First-principles data

| formula | symmetry | case | theory | remark | result |
|---|---|---|---|---|---|
| the aqueous cleavage of the Ge-O bond of Ge(OH)3-OSiH3 (a cluster model of SiGe's oxide) by F⁻ | - | 4 further explicit waters, etchant at 1 mol/L, associative path | r2SCAN-D4/SMD//B3LYP-D4 | this method missed its lab check | Gibbs free energy of association of the separated reactants into the reactant complex at 25 °C -1.3 kJ/mol; ΔG of TS1 for Ge-F bond formation at 25 °C with respect to the separate reactants 14.2 kJ/mol; relative Gibbs energy of the intermediate adduct (25 °C, separated reactants taken as zero) -10.3 kJ/mol; Gibbs energy of the Ge–O cleavage transition state (TS2) at 25 °C measured from the reactants at infinite separation 40.3 kJ/mol; relative free energy of the product complex (PC) at 25 °C, with the sum of the isolated reactants set to zero -1.4 kJ/mol |
| amorphous In-Ga-Zn oxide (In:Ga:Zn = 2:3:1) | - | O atom (bonded to 3 Ga and 1 Zn at 1.87 to 2.29 Å), defect-free, quenched sample 7 | r2SCAN with semicore states | such values missed their lab check; a learned potential made the glass | oxygen-17 quadrupolar coupling C_Q 2.39 MHz |
| interstitial O near the interface of SiO2 on the polar faces of 4H-SiC | - | 7.2 Å into the 4H-SiC from interface 1, the Si face, (0001), of 4H-SiC against SiO2, bonded to 1 C + 2 Si at charge +2, bonded to 4 Si at charge -2 | DFT (r2SCAN) | one site in one model; the same calculation in HSE06 missed its lab check | E$_{t}$ − E$_{v}$ (0/-2), 4H-SiC 2.07 eV |
| monoclinic hafnium dioxide | - | Ta$_{\mathrm{Hf}}$-H$_{\mathrm{i}}$ complex, charge -1, spin 1/2, about C1 symmetry, nucleus: H with 1 Ta at 1.79 Å and 1 Hf at 2.18 Å, part of the defect, 1.79 Å from the atom with the most spin | r2SCAN on HSE06 geometries | - | ¹H Fermi contact coupling -25.7 MHz; ¹H anisotropic hyperfine constant b (A∥ = a + 2b) 7.06 MHz; integrated spin magnetization in the atom's Voronoi volume 0.002 electrons |
| V_O defect in the interface region of Al$_{2}$O$_{3}$ on In$_{0.5}$Ga$_{0.5}$As(110) | - | 4.2 Å into the amorphous Al2O3 from interface 2, the lower (110) face of In0.5Ga0.5As against Al2O3, at a site bonded to 3 Al | HISS | one site in one model; shallow levels aren't counted; includes a wider rearrangement of the stack; a lower structure may be missing | preferred charge state in the p-type limit (Fermi level at the In$_{0.5}$Ga$_{0.5}$As VBM) 2 e; lowest-energy charge state with the Fermi level at the In$_{0.5}$Ga$_{0.5}$As CBM 0.00 e |
| amorphous indium gallium zinc oxide with an atomic ratio of In:Ga:Zn = 10:1:1 | - | O atom (bonded to 4 In; 2.52 Å from the defect) at interstitial H (charge -1; as H on metal; nearest metals In at 1.8 Å, Ga at 2.3 Å, In at 2.9 Å, In at 2.9 Å and In at 3.7 Å) | DFT (r2SCAN) | such values missed their lab check; a learned potential made the glass; usually not the lowest form at this charge; the sign means little, as η is near 1 | oxygen-17 quadrupolar coupling C_Q -3.53 MHz; η$_{Q}$ 0.96 |
| α-Al2O3 | R-3c | C on O's site, net spin 1 μB at charge +1 and 2 μB at charge 0 | hybrid DFT (HSE06) | one charge is never the lowest (negative U) | E(+1/0) - E$_{VBM}$ 2.81 eV; E$_{CBM}$ - E(+1/0) 5.30 eV |
| single F adatom on bare rutile TiO2(110) | - | - | transition-state theory on PBEsol with r2SCAN+rVV10's prefactor | the same calculation in r2SCAN+rVV10 missed its lab check on barriers; depends on the slab's thickness | site-to-site jump frequency per path along the easiest direction at 25 °C 1.7e-09 s⁻¹; site-to-site jump frequency per path along the easiest direction at 100 °C 3.3e-05 s⁻¹; site-to-site jump frequency per path along the easiest direction at 250 °C 2.7 s⁻¹; site-to-site jump frequency per path along the easiest direction at 400 °C 1400 s⁻¹ |
| α-cristobalite SiO$_{2}$(101) slab with single (Q3) silanols at a coverage of 4.9 nm⁻² | - | surface O atom (bonded to Si, and to Zn of the adsorbate; 0.4 Å below the adsorbate-free surface's top heavy atom) beside the adsorbed product of the step O-ZnCl* + Sb(SiMe3)3 → O-Zn(Sb(SiMe3)2)* + SiMe3Cl (earlier: ZnCl2 binds at O-H and loses Cl as HCl), at a coverage of 0.61/nm² | r2SCAN ΔSCF on r2SCAN+rVV10 geometries | its lab check passed, but had no case like this; the product may have lower forms | O 1s initial-state shift vs. the substrate line -0.96 eV |
| Si–N bond cleavage in Si(OH)3-NHSi(OH)3 (a silicon nitride cluster model) by OH⁻ with N(CH3)4⁺ in aqueous solution | - | 3 further explicit waters, etchant at 1 mol/L, its parts already together, associative path | ωB97M-V/SMD//B3LYP-D4 | this method missed its lab check | relative free energy of the product complex (PC) at 25 °C, with the sum of the isolated reactants set to zero -68.3 kJ/mol |
| 2H-molybdenum(IV) sulfide | - | C$_{\mathrm{S}}$-V$_{\mathrm{S}}$ complex, 2H polytype, experimental lattice parameters, -1 charge state, Cs with near-C3v symmetry | hybrid DFT (HSE06) | - | average distance between the defect C atom and 3 neighboring Mo atoms 1.958 Å |
| Hf(CH3NCH2)(N(CH3)2)2Cp adsorbed on Si-terminated HfSi(210) (axes b < c < a) | - | - | rev-vdW-DF2 | - | nearest surface Si distance from adsorbate Hf 2.73 Å; shortest bond from adsorbate Hf to surface Hf 3.74 Å; nearest surface Hf distance from adsorbate C 2.42 Å; nearest surface Hf distance from adsorbate H 2.26 Å; nearest surface Hf distance from adsorbate N 2.27 Å; longest intra-adsorbate Hf-N bond length 2.44 Å |
| arsenic vacancy (V_As) close to the interface of indium-terminated InAs(001) with Al$_{2}$O$_{3}$ | - | 2.0 Å into the InAs from interface 1, the upper cation-terminated (001) face of InAs against Al$_{2}$O$_{3}$, site bonded to 4 In | TASK | one site in one model; includes a wider rearrangement of the stack; the defect moves or rebonds away from this site; a charge may be bound only by the small cell; the same calculation in HSE06 missed its lab check | effective electron correlation energy, U_eff, of the defect in charge state -1 1.07 eV |
| gaseous Zn(dmae)2 | - | name: bis(2-dimethylaminoethoxo)zinc | G0W0@ωB97X-D3(BJ)//ωB97X-D3(BJ) | not checked against measurements | electron binding energy of occupied level 20, numbered downward from the highest with degenerate levels taken together 16.2 eV; electron binding energy of occupied level 21, numbered downward from the highest with degenerate levels taken together 16.7 eV; electron binding energy of occupied level 22, numbered downward from the highest with degenerate levels taken together 16.8 eV; electron binding energy of occupied level 23, numbered downward from the highest with degenerate levels taken together 16.9 eV; electron binding energy of occupied level 24, numbered downward from the highest with degenerate levels taken together 19.1 eV; electron binding energy of occupied level 25, numbered downward from the highest with degenerate levels taken together 19.2 eV |
| low-density a-InGaZnO$_{4}$ (5.53 g/cm³) with interstitial O | - | where the defect of charge 0 is a peroxide species, each O coordinated to Ga and In, the first at 1.94 and 2.19 Å, the second at 2.02 and 2.14 Å, respectively | HISS | a learned potential made the glass; not checked against measurements, and a related check on crystals missed; one site in one model | E$_{CBM}$ - E(0/-2) 1.61 eV; E(0/-2) - E$_{VBM}$ 1.69 eV |
| trinickel silicide | Pm$\bar{3}$m | solute Zr atoms, chemical potentials bounded by the elemental phases or spontaneous vacancy formation, competing compounds not considered | RPBE on r2SCAN geometries | the same calculation in r2SCAN missed its lab check | equilibrium activation energy for diffusion by the Ni vacancy mechanism, relative to its most stable site (Ni-rich limit) 3.75 eV; equilibrium E$_{a}$ for Ni-vacancy-assisted diffusion from the ground-state site, Si-rich 1.36 eV |
| Nb substituting for Ru in amorphous Ru$_{50}$Zr$_{50}$ | - | arithmetic mean over sites | PBEsol on r2SCAN geometries | not checked against measurements; a learned potential made the glass | substitution energy with bulk Nb and bulk Ru as reference states 0.99 eV |
| rhombohedral yttrium oxide fluoride | R$\bar{3}$m | Y-site vanadium | DD-RSH-CAM | this method missed its lab check | highest stable charge state 2 e |
| wurtzite aluminium nitride | - | C$_{\mathrm{Al}}$ defect, total spin moment of 1 μB in the +2 charge state and 0 μB in the +1 charge state | HISS | - | mass-weighted structural difference ΔQ = (Σ m$_{i}$ ΔR_i²)^½ between charge states +2 and +1 3.87 amu^½ Å; maximum displacement of any atom between the q = +2 and q = +1 geometries 0.65 Å |
| initially bare diamond(100), with symmetric dimers (2×1), then modified (added F: 4.0 per nm²) | - | recoil ejection of F from the surface, kick along the outward normal to the F atom, which has 1 F-C bond to the surface and is outermost, 1.01 nm² cell at 0 K | r2SCAN molecular dynamics | this method missed its lab check on differences between elements' cohesive energies; from the kinematics of one elastic head-on hit from behind, so not a sputtering threshold | minimum incident He ion energy to reach the recoil threshold 9.69 eV; minimum incident Ne ion energy to reach the recoil threshold 5.58 eV; minimum incident Ar ion energy to reach the recoil threshold 6.38 eV; minimum incident Kr ion energy to reach the recoil threshold 9.25 eV; minimum incident Xe ion energy to reach the recoil threshold 12.6 eV; incident e⁻ energy at the onset of ejection by direct momentum transfer 46.2 keV |
| (0001)-oriented GaN with −3.0% in-plane lattice strain and an otherwise H-covered surface | - | reaction NH3(g) + CH3* → NH2* + CH4(g) (exchange with a surface group; the molecule's H atom bonds to the surface group's C atom, and the rest of the molecule stays on the surface) at a surface Ga atom, θ_H = 0.75 ML, neighbouring Ga site occupied by H, cell area 0.99 nm² | HSE06-D3(BJ)//r2SCAN+rVV10 | not checked against measurements | activation barrier relative to the adsorbed state 1.58 eV; transition-state energy relative to the separated reactants -0.39 eV; reverse barrier height with respect to the products in their adsorbed state 0.21 eV |
| dissociation of adsorbed Ta(CH$_{3}$)$_{3}$Cl$_{2}$ into adsorbed Ta(CH$_{3}$)$_{3}$Cl and Cl on the Ta-covered, Al-terminated Al$_{3}$Ta(110) surface (17.9 Ta nm⁻²) | - | 1.4 nm² surface supercell | r2SCAN+rVV10//rev-vdW-DF2 | the same calculation in rev-vdW-DF2 missed its lab check on clean surfaces' barriers | E$_{TS}$ relative to the gas-phase reactant -6.05 eV |
| InAs (F-43m) with Sb replacing 3.12% of the As atoms (5.6×10²⁰ cm⁻³) | - | ordered doping with neutral centers, lattice parameters constrained to undoped r2SCAN+rVV10 values, excluding spin-orbit coupling | HSE06 on r2SCAN geometries | this method missed its lab check | calculated energy gap change due to doping, between the band edges of host character 0.011 eV |
| amorphous indium-zinc oxide (2:1 In:Zn) | - | O atom (neighbours In at 2.08 Å (which has 6 O), In at 2.12 Å (5 O), In at 2.14 Å (5 O)), pristine, quenched model 4 | LAK ΔSCF on r2SCAN geometries | not checked against measurements; a learned potential made the glass | O 1s chemical shift in binding energy, referenced to the average of all O sites in the defect-free film -0.63 eV |
| the reaction Co(EtCp)2* → Co(EtCp)* + (EtCp)* on Si-terminated CoSi2(111) precovered with 8.1 H per nm² | - | 1.49 nm² cell | harmonic transition-state theory on optB88-vdW//rev-vdW-DF2 | the same calculation in rev-vdW-DF2 missed its lab check on clean surfaces' barriers; the layer has a lower arrangement that the search missed; the saddle is mainly another motion than the bond's breaking; may be too fast, as any rise to the separated fragments isn't counted | log10 of the rate constant of the forward reaction in s⁻¹ at 200 °C -0.7; log10 of the rate constant of the forward reaction in s⁻¹ at 300 °C 1.9; log10 of the rate constant of the forward reaction in s⁻¹ at 400 °C 3.7 |
| amorphous Al$_{2}$O$_{3}$ film on amorphous InGa$_{3}$Zn$_{2}$O$_{8}$ | - | O atom (bonded to 1 Ga at 1.74 Å and 1 Zn at 1.81 Å with an angle of 123°; 4.0 Å from the defect's centre; 0.8 Å into the amorphous InGa3Zn2O8 from the interface) at N on O's site with added H (charge +6; 1.6 Å into the amorphous InGa3Zn2O8 from the interface) in a stack | hybrid DFT (HSE06) | one small model of the interface; includes a wider rearrangement of the stack; an unsure alignment | oxygen partial atomic charge (IAO scheme, ground state) -1.00 e |
| AlP (F-43m) with C replacing 3.12% of the P atoms (7.6×10²⁰ cm⁻³) | - | non-SOC calculation, ordered array of neutral impurities, host at its undoped r2SCAN lattice constants | HSE06 on r2SCAN geometries | not checked against measurements | penetration of the Fermi level into the valence band 0.130 eV; conduction band edge energy measured from the Fermi level 2.380 eV |
| MgZnSe2 | P-4m2 | Ir on Zn's site, an ordered alloy, in the growth that favours it most, with chemical potentials relative to the elements of 0 eV for Ir and -1.04 eV for Zn | r2SCAN+rVV10 with HSE06 band edges | not checked against measurements | charge-state +2 formation energy (E$_{F}$ at the VB maximum) 1.34 eV; charge-state +1 formation energy (E$_{F}$ at the VB maximum) 1.73 eV; charge-state 0 formation energy (E$_{F}$ at the VB maximum) 2.79 eV; charge-state -1 formation energy (E$_{F}$ at the VB maximum) 5.18 eV; charge-state -2 formation energy (E$_{F}$ at the VB maximum) 8.13 eV; defect formation energy at mid-gap 2.79 eV |
| clean Si(001)-2×1 | - | band of the rock of GeH2 bonded to two Ge (mixed with the rock of GeH2 bonded to Ge; one mode per cell) at the reacting site after the step Ge2H6(g) → Ge2H5* + H* (at neighbouring atoms of two dimers in one row (bare Si and bare Ge)), 2.4 nm² cell | DFT (PBEsol) | the product may have lower forms; less sure, as it couples to atoms that were held | harmonic normal-mode frequency 315 cm-1 |
| reaction CuCl* + H* → Cu* + HCl* on Al/Cu-terminated θ-CuAl2(101) | - | - | harmonic transition-state theory on r2SCAN+rVV10//rev-vdW-DF2 | the same calculation in rev-vdW-DF2 missed its lab check on barriers; the saddle is only one stage's, and another may be higher; DFT didn't follow the whole path | log10 of the forward rate constant in s⁻¹ at 200 °C, per site at unit coverages -5.1; log10 of the forward rate constant in s⁻¹ at 300 °C, per site at unit coverages -1.8; log10 of the forward rate constant in s⁻¹ at 400 °C, per site at unit coverages 0.5; log10 of the reverse reaction rate per site in s⁻¹ at unit coverages and 300 °C 11.8 |
| initially bare ZrN(100), after replacing 7.2 N per nm² by O | - | 0.84 nm² cell | r2SCAN+rVV10 | - | Φ 2.61 eV; work function change relative to the unmodified surface 0.33 eV |
| cobalt monoaluminide | Pm$\bar{3}$m | C atoms randomly occupying interstitial sites, 11.8 defects per 100 lattice sites, initialized ferromagnetically | r2SCAN on PBEsol geometries | a cell changed shape, which a film might not allow; not fully relaxed; this functional tends to overestimate metals' moments | g(E$_{F}$), electronic density of states per atom at the Fermi level 0.30 states/(eV atom) |